Computed values

According to hybrid DFT (HSE06), a Ga atom (bonded to 3 N at 1.88 Å and 1 H at 1.93 Å; bonded to the added H; 1.7 Å into the GaN from the interface at the Ga face (0001) of GaN) at interstitial H (charge +1; 0.2 Å into the Al0.25Ga0.75N from the interface at the Ga face (0001) of GaN) in a stack of commensurately strained Al₀.₂₅Ga₀.₇₅N on (0001) GaN (remark: one small model of the interface; the alloy is an ordered stand-in) has an intrinsic-atomic-orbital (IAO) charge of Ga (ground state) of 0.86 e.

At the hybrid DFT (HSE06) level, a Ga atom (bonded to 2 O at 1.91 to 1.95 Å and 2 Sb at 2.67 to 2.73 Å; 0.8 Å into the GaSb from the interface) in a stack of Al₂O₃ film on the Ga-terminated GaSb(001) substrate (remark: one small model of the interface) shows an intrinsic-atomic-orbital (IAO) charge of Ga (ground state) of 0.50 e.